| crystal | system | theory | remark | interfacial O–Ti contact density (O in the film, Ti in the electrode) [per nm²] | d_min(O_film–Ti_electrode) [Å] | average O(film)–Ti(electrode) bond length [Å] | interfacial Hf–Ti contact density (Hf in the film, Ti in the electrode) [per nm²] | d_min(Hf_film–Ti_electrode) [Å] | average Hf(film)–Ti(electrode) bond length [Å] |
|---|---|---|---|---|---|---|---|---|---|
| TiN/o-HfO2/TiN stack in short circuit ((001)-oriented Pca2_1 film, Ti-terminated (111) electrodes) | 8 cation planes thick, rock-salt TiN strained to fit the film, abrupt single-domain model, polarization counted from cubic fluorite, with 1/2 O added for each outermost cation at its top interface, polarized away from the top interface, at the interface that the polarization points away from | r2SCAN+rVV10 | not checked against measurements | 34.4 | 2.07 | 2.17 | 24.2 | 3.01 | 3.44 |